* LuVO4(100) [I41/amd] with a Pt(110) [Fm-3m] overlayer: r²SCAN+rVV10 (remark: this method failed a lab check: work of separation) interfacial work of separation 1.05 J/m²
* Ga0.375In0.625As/In0.3125Al0.1875Ga0.5As0.5625P0.4375 heterojunction (substrate: In0.375Al0.625As(001)): HSE06 + spin-orbit coupling ΔEc (In0.3125Al0.1875Ga0.5As0.5625P0.4375 relative to Ga0.375In0.625As) 0.584 eV, ΔEv (Ga0.375In0.625As relative to In0.3125Al0.1875Ga0.5As0.5625P0.4375) 0.256 eV, calculated bandgap of Ga0.375In0.625As 0.557 eV, calculated bandgap of In0.3125Al0.1875Ga0.5As0.5625P0.4375 1.40 eV
* Cu3Au(111) bonded to Nb2O5(100): r²SCAN+rVV10 with HSE06 band edges electron injection barrier 0.356 eV
* KCl(110) [Fm-3m] deposited on CuInTe2(110) [I-42d], fit 2: r²SCAN+rVV10 with HSE06 band edges ΔEv (KCl relative to CuInTe2) -3.84 eV, ΔEc (KCl relative to CuInTe2) 1.92 eV
* 1L-PtS2/1L-HfSeS: r²SCAN+rVV10 with HSE06 band edges (remark: this method failed a lab check: barrier for holes) ΔEv (HfSeS relative to PtS2) 0.756 eV
* Pd(111) on La2SiO5(100) (X1 oxyorthosilicate structure): r²SCAN+rVV10 with HSE06 band edges electron injection barrier 3.60 eV
* Pm-3m CsPbCl3(100) on Pnma CaZrO3(010): r²SCAN+rVV10 interfacial work of separation 1.09 J/m², minimum atom–atom distance between film and substrate 2.40 angstrom, interfacial dipole shift 0.618 eV
* 1L-AlOCl/1L-GaGeTe: r²SCAN+rVV10 with HSE06 band edges (remark: this method failed a lab check: barrier for holes) ΔEv (GaGeTe relative to AlOCl) 3.61 eV
* Au(111) on LaScO3(001) (orthorhombic perovskite structure): r²SCAN+rVV10 with HSE06 band edges electron injection barrier 3.32 eV
* HfRu(110) [Pm-3m] on ScPtSb(110) [F-43m]: r²SCAN+rVV10 with HSE06 band edges (remark: this method failed a lab check: a barrier's change between two metals on one substrate) electron injection barrier 0.744 eV, hole injection barrier 0.0330 eV
* Ti5Si3(10-10) [P63/mcm] with a Pt2Si(101) [I4/mmm] overlayer: r²SCAN+rVV10 interfacial work of separation 4.02 J/m², minimum atom–atom distance between film and substrate 2.38 angstrom, interfacial contact potential 1.40 eV
* YNbO4(010) [C2/c] with a TiSe2(0001) [P-3m1] overlayer: r²SCAN+rVV10 (remark: this method failed a lab check: work of separation) interfacial work of separation 0.269 J/m²